Simulation summary

We ran ωB97M-V//r2SCAN+rVV10 on the reaction [C2H5O]* + HfCl4 → Cl* + [C2H5O]HfCl3 at a full inhibitor layer of ethanol (bound by EtOH + OH* → C2H5O* + H2O; 5.4 per nm²), less one molecule per cell, on amorphous Al2O3 with 7.2 OH per nm² (1.11 nm² cell) (remark: not checked against measurements; from a constrained structure, not a true saddle; one patch of a glass that a learned potential made; the products lie above the transition state; the slab has a lower form) and found that its ΔE‡ relative to the separated reactants is -0.62 eV.
We ran r2SCAN+rVV10 on the reaction Hf(NEtMe)4 → C12H31HfN4* + H* (by C-H scission; Hf(NEtMe)4 = tetrakis(ethylmethylamido)hafnium) at a full inhibitor layer of bis(dimethylamino)dimethylsilane (bound by SiMe2(NMe2)2 → SiC4H12N* + C2H6N*; 1.3 per nm²) on clean tungsten (110) surface (surface cell area 1.48 nm²) (remark: not checked against measurements; an unconfirmed saddle) and found that its ΔE‡ relative to the separated reactants is 0.84 eV, its activation barrier from the adsorbed state is 1.68 eV and its ΔETS, inhibited minus uninhibited surface, each at its best site is 4.25 eV.
When the reaction [C5H7O2]* + Ru(chd)(CO)3 → [C5H7O2]Ru(chd)(CO)2* + CO (Ru(chd)(CO)3 = tricarbonyl(1,3-cyclohexadiene)ruthenium) at a full inhibitor layer of acetylacetone (enol) (bound by Hacac → C5H7O2* + ½ H2; 2.5 per nm²), less one molecule per cell, on clean ruthenium (0001) surface (surface cell area 1.57 nm²) is calculated with optB88-vdW//r2SCAN+rVV10 (remark: not checked against measurements; an unconfirmed saddle), the ΔE‡ relative to the separated reactants is -0.26 eV and the activation barrier from the adsorbed state is 2.21 eV.
When the reaction O-[C4H12NSi]* + HfCp2Cl2 → O-Hf(C5H5)2Cl* + [C4H12NSi]Cl (HfCp2Cl2 = dichlorobis(cyclopentadienyl)hafnium) at a full inhibitor layer of bis(dimethylamino)dimethylsilane (bound by SiMe2(NMe2)2 + H* → SiC4H12N* + C2H7N; 2.1 per nm²) on amorphous SiO2 with 4.1 OH per nm² (1.45 nm² cell) is calculated with r2SCAN+rVV10 (remark: not checked against measurements; a higher saddle may lie on the way; one patch of a glass that a learned potential made; the slab has a lower form), the ΔE‡ relative to the separated reactants is 2.39 eV and the activation barrier from the adsorbed state is 3.25 eV.
We ran ωB97M-V//r2SCAN+rVV10 on the reaction Hf(NMe2)4 → HfC8H24N4(H)* (in which the surface's O-H bond parts, with what it took from the surface in brackets; Hf(NMe2)4 = tetrakis(dimethylamido)hafnium) at a full inhibitor layer of pivalic acid (bound by tBuCOOH + OH* → C5H9O2* + H2O; 3.3 per nm²) on amorphous HfO2 with 6.7 OH per nm² (1.19 nm² cell) (remark: not checked against measurements; an unconfirmed saddle; one patch of a glass that a learned potential made) and found that its ΔE‡ relative to the separated reactants is 0.88 eV, its activation barrier from the adsorbed state is 1.60 eV and its ΔETS, inhibited minus uninhibited surface, each at its best site is 3.52 eV.
We ran r2SCAN+rVV10 on the reaction GaCl3 → GaCl2* + Cl* at a full inhibitor layer of aniline (bound by aniline → C6H6N* + ½ H2; 2.6 per nm²) on clean molybdenum (110) surface (surface cell area 1.54 nm²) (remark: not checked against measurements; from a constrained structure, not a true saddle; the inhibitors move aside, over an unknown barrier) and found that its ΔE‡ relative to the separated reactants is -0.77 eV and its activation barrier from the adsorbed state is 0.78 eV.
We ran optB88-vdW//r2SCAN+rVV10 on the reaction HfCl4 → HfCl3* + Cl* at a full inhibitor layer of (dimethylamino)dimethyl(octyl)silane (bound by SiMe2(nOct)(NMe2) → SiC12H28N* + ½ H2; 1.3 per nm²) on clean copper (111) surface (surface cell area 1.48 nm²) (remark: not checked against measurements; the inhibitors move aside, over an unknown barrier; the top may be a constrained point on the way into the layer) and found that its ΔE‡ relative to the separated reactants is 0.13 eV and its ΔETS, inhibited minus uninhibited surface, each at its best site is 0.83 eV.
We ran r2SCAN on r2SCAN+rVV10 geometries on the reaction Si-OH + H2 → Si-H + H2O of one molecule with one Si-OH bond in amorphous SiO₂ with one OH group per six Si atoms (Si₃₆O₇₅H₆ model) (search over bonds of this kind, lowest result) (remark: barely checked against measurements; the glass is a bond-switching model; probably about 0.2 eV too low, to judge by coupled cluster on molecules) and found that its energy of the activated complex relative to the free gas and the bare glass is 2.28 eV.
We ran rev-vdW-DF2//r2SCAN+rVV10 on the reaction Ru(dmbd)(CO)3 → RuC9H10O3(NH2)* (in which the surface's Si-N bond parts, with what it took from the surface in brackets; Ru(dmbd)(CO)3 = tricarbonyl(2,3-dimethylbutadiene)ruthenium) at a full inhibitor layer of acetylacetone (enol) (bound by Hacac + NH2* → C5H7O2* + NH3; 3.4 per nm²), less one molecule per cell, on amorphous Si3N4 with 4.3 NH2 and 4.3 NH per nm² (1.16 nm² cell) (remark: not checked against measurements; its edge-sharing tetrahedra may be unusually reactive; one patch of a glass that a learned potential made; the slab has a lower form) and found that its ΔE‡ relative to the separated reactants is 1.06 eV, its activation barrier from the adsorbed state is 1.77 eV, its ΔETS, inhibited minus uninhibited surface, each at its best site is 0.06 eV and its reaction energy before product desorption, relative to the separated reactants is 0.67 eV.
We ran r2SCAN+rVV10 on the reaction Si-O + H2 → Si-H + H-O of one molecule with one Si-O bond in amorphous HfSiO4 (lowest found in a search over such bonds) (remark: barely checked against measurements; a learned potential made the glass; probably about 0.2 eV too low, to judge by coupled cluster on molecules; the search is unsure in glasses with a metal; the attacked bond doesn't fully break) and found that its energy of the activated complex relative to the free gas and the bare glass is 1.46 eV.
When the reaction MoO2Cl2 → MoO2Cl* + Cl* at a full inhibitor layer of butylamine (bound by BuNH2 → C4H10N* + ½ H2; 5.6 per nm²) on TiN(100) (clean surface) (surface cell area 1.78 nm²) is calculated with optB88-vdW//r2SCAN+rVV10 (remark: not checked against measurements; from a constrained structure, not a true saddle; the inhibitors move aside, over an unknown barrier; the top may be a constrained point on the way into the layer), the ΔE‡ relative to the separated reactants is -0.14 eV and the ΔETS, inhibited minus uninhibited surface, each at its best site is 3.34 eV.
When the reaction [C4H9O3P]H* + MoCl5 → [C4H9O3P]MoCl4* + HCl at a full inhibitor layer of butylphosphonic acid (bound by BuPO3H2 + H* → PC4H10O3* + H2; 5.1 per nm²), less one molecule per cell, on 2×1-reconstructed Si(100) with both atoms of each dimer terminated by one H apiece (surface cell area 1.18 nm²) is calculated with r2SCAN+rVV10 (remark: not checked against measurements; from a constrained structure, not a true saddle; the true top may be higher), the ΔE‡ relative to the separated reactants is 0.05 eV and the activation barrier from the adsorbed state is 0.73 eV.